According to r2SCAN+rVV10, PtVTe₄ (P2/m) has a layer thickness between outermost nuclei of 3.26 Å, a layer spacing in the crystal of 5.76 Å and a shortest contact between layers of 3.61 Å.
At the r2SCAN+rVV10 level, Ba₅O₄(OH)₂ (P3̄m1) shows a layer thickness between outermost nuclei of 17.20 Å, a layer strain when freed of 0.2 %, a layer spacing in the crystal of 18.14 Å and a shortest contact between layers of 2.45 Å.
At the r2SCAN+rVV10 level, ordered Mg₀.₇₅Zn₀.₂₅Cl₂ (R3̄m) shows a layer thickness between outermost nuclei of 2.75 Å, a layer strain when freed of 0.0 %, a layer spacing in the crystal of 5.83 Å and a shortest contact between layers of 3.72 Å.
According to r2SCAN+rVV10, NaPH₂Se₂ (C2/m) has a layer thickness between outermost nuclei of 4.66 Å, a layer spacing in the crystal of 6.42 Å and a shortest contact between layers of 2.40 Å.
According to r2SCAN+rVV10, Ga2Te5 (Cc) has a layer thickness between outermost nuclei of 4.08 Å, a layer spacing in the crystal of 6.77 Å and a shortest contact between layers of 3.77 Å.
According to r2SCAN+rVV10, AlPSe (P2₁/m) has a layer thickness between outermost nuclei of 3.29 Å, a layer spacing in the crystal of 6.02 Å and a shortest contact between layers of 3.85 Å.
According to r2SCAN+rVV10, Zn(AsF6)2 (P-1) has a layer thickness between outermost nuclei of 6.85 Å, a layer spacing in the crystal of 7.94 Å and a shortest contact between layers of 2.83 Å.
At the r2SCAN+rVV10 level, Ba2Ni2Ir (R-3m) shows a layer thickness between outermost nuclei of 4.83 Å, a layer strain when freed of 0.4 %, a layer spacing in the crystal of 9.28 Å and a shortest contact between layers of 4.34 Å.
At the r2SCAN+U+rVV10 level, Cr₂O₅ (Pmmn) shows a layer thickness between outermost nuclei of 4.50 Å, a layer spacing in the crystal of 4.56 Å and a shortest contact between layers of 2.85 Å.
At the r2SCAN+rVV10 level, ZrTe₂ (P6₃mc) shows a layer thickness between outermost nuclei of 3.53 Å, a layer strain when freed of 0.2 %, a layer spacing in the crystal of 6.88 Å and a shortest contact between layers of 4.06 Å.
At the r2SCAN+rVV10 level, TcCl₃ (R3̄m) shows a layer thickness between outermost nuclei of 6.88 Å, a layer spacing in the crystal of 6.67 Å and a shortest contact between layers of 3.44 Å.
At the r2SCAN+rVV10 level, BaSr2Zn2Si2 (R-3m) shows a layer thickness between outermost nuclei of 9.09 Å, a layer strain when freed of 0.4 %, a layer spacing in the crystal of 13.03 Å and a shortest contact between layers of 4.54 Å.